an isolated pair of neutral Si and Co atoms, lowest electronic state found, head-on collision, by centre-of-mass energy
functional: scalar-relativistic ωB97M-V
remark: not checked against measurements
distance of closest approach at 1000 eV: 0.4535 Å
distance of closest approach at 3000 eV: 0.3005 Å

neutral B atom interacting with a neutral Mo atom in vacuum, head-on impact, CM-frame energies, lowest electronic state obtained
functional: scalar-relativistic ωB97M-V
remark: not checked against measurements
distance of closest approach at 1 eV: 1.403 Å
distance of closest approach at 3 eV: 1.335 Å
distance of closest approach at 10 eV: 1.198 Å
distance of closest approach at 30 eV: 1.015 Å
distance of closest approach at 100 eV: 0.790 Å
distance of closest approach at 300 eV: 0.579 Å

neutral Ga atom interacting with a neutral Rh atom in vacuum, head-on impact, CM-frame energies, lowest electronic state obtained
functional: scalar-relativistic ωB97M-V
remark: not checked against measurements
distance of closest approach at 1 eV: 1.736 Å
distance of closest approach at 3 eV: 1.665 Å
distance of closest approach at 10 eV: 1.520 Å
distance of closest approach at 30 eV: 1.331 Å
distance of closest approach at 100 eV: 1.085 Å
distance of closest approach at 300 eV: 0.847 Å

neutral La atom interacting with a neutral Tl atom in vacuum, head-on impact, CM-frame energies, lowest electronic state obtained
functional: scalar-relativistic MP2
remark: not checked against measurements; lacks spin-orbit coupling, which matters here
distance of closest approach at 1 eV: 2.327 Å
distance of closest approach at 3 eV: 2.171 Å
distance of closest approach at 10 eV: 1.920 Å
distance of closest approach at 30 eV: 1.638 Å
distance of closest approach at 100 eV: 1.315 Å

an isolated pair of neutral C and Sr atoms, lowest electronic state found, head-on collision, by centre-of-mass energy
functional: scalar-relativistic PBE0
remark: not checked against measurements
distance of closest approach at 1000 eV: 0.3929 Å
distance of closest approach at 3000 eV: 0.2453 Å

an isolated pair of neutral W and Os atoms, lowest electronic state found, head-on collision, by centre-of-mass energy
functional: scalar-relativistic LDA
remark: not checked against measurements; lacks spin-orbit coupling, which matters here
distance of closest approach at 1 eV: 1.633 Å
distance of closest approach at 3 eV: 1.602 Å
distance of closest approach at 10 eV: 1.521 Å
distance of closest approach at 30 eV: 1.389 Å
distance of closest approach at 100 eV: 1.188 Å

neutral Cl atom interacting with a neutral Br atom in vacuum, head-on impact, CM-frame energies, lowest electronic state obtained
functional: scalar-relativistic MP2
remark: not checked against measurements
distance of closest approach at 1 eV: 1.702 Å
distance of closest approach at 3 eV: 1.631 Å
distance of closest approach at 10 eV: 1.481 Å
distance of closest approach at 30 eV: 1.285 Å
distance of closest approach at 100 eV: 1.026 Å
distance of closest approach at 300 eV: 0.763 Å

neutral Mo atom interacting with a neutral La atom in vacuum, head-on impact, CM-frame energies, lowest electronic state obtained
functional: scalar-relativistic MP2
remark: not checked against measurements; far from CCSD(T), as second order isn't enough
distance of closest approach at 1 eV: 1.782 Å
distance of closest approach at 3 eV: 1.731 Å
distance of closest approach at 10 eV: 1.619 Å

neutral Be atom interacting with a second neutral Be atom in vacuum, head-on impact, CM-frame energies, lowest electronic state obtained
functional: scalar-relativistic CCSD(T)
remark: not checked against measurements
distance of closest approach at 1 eV: 1.785 Å
distance of closest approach at 3 eV: 1.489 Å
distance of closest approach at 10 eV: 1.077 Å
distance of closest approach at 30 eV: 0.697 Å
distance of closest approach at 100 eV: 0.4307 Å
distance of closest approach at 300 eV: 0.2632 Å

neutral Fe atom interacting with a neutral Ta atom in vacuum, head-on impact, CM-frame energies, lowest electronic state obtained
functional: scalar-relativistic MP2
remark: not checked against measurements; lacks spin-orbit coupling, which matters here
distance of closest approach at 100 eV: 1.026 Å

an isolated pair of neutral Na atoms, lowest electronic state found, head-on collision, by centre-of-mass energy
functional: scalar-relativistic MP2
remark: not checked against measurements
distance of closest approach at 1 eV: 1.903 Å
distance of closest approach at 3 eV: 1.583 Å
distance of closest approach at 10 eV: 1.268 Å
distance of closest approach at 30 eV: 1.028 Å
distance of closest approach at 100 eV: 0.783 Å
distance of closest approach at 300 eV: 0.517 Å

neutral Co atom interacting with a neutral Pd atom in vacuum, head-on impact, CM-frame energies, lowest electronic state obtained
functional: scalar-relativistic PBE0
remark: not checked against measurements
distance of closest approach at 1000 eV: 0.604 Å
distance of closest approach at 3000 eV: 0.4309 Å

neutral Ca atom interacting with a neutral Sb atom in vacuum, head-on impact, CM-frame energies, lowest electronic state obtained
functional: scalar-relativistic MP2
remark: not checked against measurements
distance of closest approach at 1 eV: 2.287 Å
distance of closest approach at 3 eV: 2.087 Å
distance of closest approach at 10 eV: 1.768 Å
distance of closest approach at 30 eV: 1.464 Å
distance of closest approach at 100 eV: 1.145 Å
distance of closest approach at 300 eV: 0.856 Å

neutral O atom interacting with a neutral Cu atom in vacuum, head-on impact, CM-frame energies, lowest electronic state obtained
functional: scalar-relativistic Hartree-Fock
remark: not checked against measurements
distance of closest approach at 1 eV: 1.476 Å
distance of closest approach at 3 eV: 1.380 Å
distance of closest approach at 10 eV: 1.197 Å
distance of closest approach at 30 eV: 0.992 Å
distance of closest approach at 100 eV: 0.755 Å
distance of closest approach at 300 eV: 0.559 Å

neutral H atom interacting with a neutral La atom in vacuum, head-on impact, CM-frame energies, lowest electronic state obtained
functional: scalar-relativistic r2SCAN
remark: not checked against measurements
distance of closest approach at 300 eV: 0.3727 Å
distance of closest approach at 1000 eV: 0.2165 Å
distance of closest approach at 3000 eV: 0.116 Å

neutral Rh atom interacting with a neutral Hf atom in vacuum, head-on impact, CM-frame energies, lowest electronic state obtained
functional: scalar-relativistic MP2
remark: not checked against measurements
distance of closest approach at 300 eV: 0.933 Å
distance of closest approach at 1000 eV: 0.712 Å

neutral C atom interacting with a neutral Mo atom in vacuum, head-on impact, CM-frame energies, lowest electronic state obtained
functional: scalar-relativistic CCSD(T)
remark: not checked against measurements
distance of closest approach at 1 eV: 1.297 Å
distance of closest approach at 3 eV: 1.254 Å
distance of closest approach at 10 eV: 1.154 Å
distance of closest approach at 30 eV: 1.008 Å
distance of closest approach at 100 eV: 0.809 Å
distance of closest approach at 300 eV: 0.606 Å

neutral Ru atom interacting with a neutral Rh atom in vacuum, head-on impact, CM-frame energies, lowest electronic state obtained
functional: scalar-relativistic MP2
remark: not checked against measurements; less sure, as one determinant describes the pair poorly; far from CCSD(T), as second order isn't enough
distance of closest approach at 1 eV: 1.622 Å

neutral S atom interacting with a neutral Mn atom in vacuum, head-on impact, CM-frame energies, lowest electronic state obtained
functional: scalar-relativistic CCSD(T)
remark: not checked against measurements
distance of closest approach at 1 eV: 1.621 Å
distance of closest approach at 3 eV: 1.545 Å
distance of closest approach at 10 eV: 1.381 Å
distance of closest approach at 30 eV: 1.161 Å
distance of closest approach at 100 eV: 0.899 Å
distance of closest approach at 300 eV: 0.691 Å

neutral Si atom interacting with a neutral Cu atom in vacuum, head-on impact, CM-frame energies, lowest electronic state obtained
functional: scalar-relativistic LDA
remark: not checked against measurements
distance of closest approach at 1000 eV: 0.4603 Å
distance of closest approach at 3000 eV: 0.3073 Å

neutral Rb atom interacting with a neutral Pt atom in vacuum, head-on impact, CM-frame energies, lowest electronic state obtained
functional: scalar-relativistic CCSD(T)
remark: not checked against measurements
distance of closest approach at 300 eV: 0.950 Å
distance of closest approach at 1000 eV: 0.707 Å
distance of closest approach at 3000 eV: 0.518 Å

neutral C atom interacting with a neutral Tl atom in vacuum, head-on impact, CM-frame energies, lowest electronic state obtained
functional: scalar-relativistic LDA
remark: not checked against measurements
distance of closest approach at 300 eV: 0.669 Å
distance of closest approach at 1000 eV: 0.4602 Å
distance of closest approach at 3000 eV: 0.3049 Å

neutral O atom interacting with a second neutral O atom in vacuum, head-on impact, CM-frame energies, lowest electronic state obtained
functional: scalar-relativistic Hartree-Fock
remark: not checked against measurements; the basis may hold a barely bound electron too tightly
distance of closest approach at 30 eV: 0.735 Å

neutral K atom interacting with a neutral Xe atom in vacuum, head-on impact, CM-frame energies, lowest electronic state obtained
functional: scalar-relativistic PBE0
remark: not checked against measurements
distance of closest approach at 1 eV: 2.703 Å
distance of closest approach at 3 eV: 2.349 Å
distance of closest approach at 10 eV: 1.953 Å
distance of closest approach at 30 eV: 1.580 Å
distance of closest approach at 100 eV: 1.192 Å
distance of closest approach at 300 eV: 0.879 Å

neutral Cr atom interacting with a neutral Tc atom in vacuum, head-on impact, CM-frame energies, lowest electronic state obtained
functional: scalar-relativistic PBE0
remark: not checked against measurements
distance of closest approach at 1 eV: 1.595 Å
distance of closest approach at 3 eV: 1.508 Å
distance of closest approach at 10 eV: 1.367 Å
distance of closest approach at 30 eV: 1.204 Å
distance of closest approach at 100 eV: 0.990 Å
distance of closest approach at 300 eV: 0.794 Å

neutral Ar atom interacting with a neutral Bi atom in vacuum, head-on impact, CM-frame energies, lowest electronic state obtained
functional: scalar-relativistic CCSD(T)
remark: not checked against measurements; lacks spin-orbit coupling, which matters here
distance of closest approach at 1 eV: 2.706 Å
distance of closest approach at 3 eV: 2.258 Å
distance of closest approach at 10 eV: 1.831 Å
distance of closest approach at 30 eV: 1.513 Å
distance of closest approach at 100 eV: 1.178 Å

neutral K atom interacting with a neutral In atom in vacuum, head-on impact, CM-frame energies, lowest electronic state obtained
functional: scalar-relativistic Hartree-Fock
remark: not checked against measurements
distance of closest approach at 1000 eV: 0.597 Å
distance of closest approach at 3000 eV: 0.4035 Å

neutral Mn atom interacting with a neutral Lu atom in vacuum, head-on impact, CM-frame energies, lowest electronic state obtained
functional: scalar-relativistic MP2
remark: not checked against measurements
distance of closest approach at 100 eV: 1.024 Å
distance of closest approach at 300 eV: 0.829 Å

an isolated pair of neutral Ge and Pt atoms, lowest electronic state found, head-on collision, by centre-of-mass energy
functional: scalar-relativistic MP2
remark: not checked against measurements; lacks spin-orbit coupling, which matters here
distance of closest approach at 1 eV: 1.672 Å
distance of closest approach at 3 eV: 1.630 Å
distance of closest approach at 10 eV: 1.526 Å
distance of closest approach at 30 eV: 1.365 Å
distance of closest approach at 100 eV: 1.139 Å
distance of closest approach at 300 eV: 0.909 Å

neutral Ne atom interacting with a neutral Pt atom in vacuum, head-on impact, CM-frame energies, lowest electronic state obtained
functional: scalar-relativistic MP2
remark: not checked against measurements; lacks spin-orbit coupling, which matters here
distance of closest approach at 1 eV: 1.916 Å
distance of closest approach at 3 eV: 1.669 Å
distance of closest approach at 10 eV: 1.432 Å
distance of closest approach at 30 eV: 1.215 Å
distance of closest approach at 100 eV: 0.967 Å

an isolated pair of neutral P and Xe atoms, lowest electronic state found, head-on collision, by centre-of-mass energy
functional: scalar-relativistic MP2
remark: not checked against measurements
distance of closest approach at 1000 eV: 0.578 Å

neutral Al atom interacting with a neutral Os atom in vacuum, head-on impact, CM-frame energies, lowest electronic state obtained
functional: scalar-relativistic ωB97M-V
remark: not checked against measurements; lacks spin-orbit coupling, which matters here
distance of closest approach at 1 eV: 1.774 Å
distance of closest approach at 3 eV: 1.690 Å
distance of closest approach at 10 eV: 1.518 Å
distance of closest approach at 30 eV: 1.293 Å
distance of closest approach at 100 eV: 1.024 Å